Task: estimate the r2SCAN result for FrSb(PO4)2 [No. 147].
Answer: in-plane (ab) hole effective mass 7.3 m_e and hole effective mass along c 2.3 m_e

Q: What does r2SCAN+rVV10 give for Cs2AgCdCl5 [No. 36]?
A: The m*h,a is 2.2 m_e and the hole effective mass along c is 5.2 m_e.

Q: What does r2SCAN+rVV10 give for CsK2HgCl5 [No. 71]?
A: The m*h,a is 0.45 m_e and the hole eff. mass (b direction) is 2.8 m_e.

Task: estimate the r2SCAN result for MgOs2O6 [No. 136].
Answer: in-plane (ab) hole effective mass 1.6 m_e and hole effective mass along c 24 m_e